DFT results

At the r²SCAN level, hexagonal vanadium cobalt silicide V2Co3Si in P63/mmc, hexagonal shows a real part of the relative permittivity at 633 nm of 5.2 and an optical dielectric constant (imaginary part, 633 nm) of 29.